Simulation summary

Within r²SCAN+rVV10, a free-standing (-111) film of 5 cation layers cut from monoclinic (P21/c) HfO2 (with 1 H2O taken up on each face per 44 Å² cell) (remark: not checked against measurements) is found to have a surface stress along the cell's 6.69 Å edge (positive if tensile) of 3.27 N/m, a surface stress perpendicular to the cell's 6.69 Å edge (positive if tensile) of 2.77 N/m and a magnitude of the shear surface stress along the cell's 6.69 Å edge of 0.59 N/m.